Within LDA, W3MoTe8 in #6 (+2.25% [001] uniaxial strain) is found to have a density of states within about 0.4 eV of the Fermi level of 0.310 states/eV per atom.
Ag4Ga7Al in #38 was studied in WC, where its density of states within about 0.4 eV of the Fermi level equals 0.326 states/eV per atom.
Within r²SCAN, ZrNb5CN5 in #99 is found to have a density of states within about 0.4 eV of the Fermi level of 0.430 states/eV per atom.
TaNb2WCo8 in R3m (no spin) was studied in PBEsol, where its density of states within about 0.4 eV of the Fermi level equals 1.573 states/eV per atom.
W2GeSi3 in Cmmm was studied in PBE, where its density of states within about 0.4 eV of the Fermi level equals 0.161 states/eV per atom.
NiCu9Al2 in #164 (under 2.5 GPa) was studied in LDA (VWN), where its density of states within about 0.4 eV of the Fermi level equals 0.367 states/eV per atom.
AuSbAsI in #156 (under 2 GPa) was studied in rSCAN, where its density of states within about 0.4 eV of the Fermi level equals 0.440 states/eV per atom.
Within rev-vdW-DF2, HfSi3C2Ge2 in #156 is found to have a density of states within about 0.4 eV of the Fermi level of 0.267 states/eV per atom.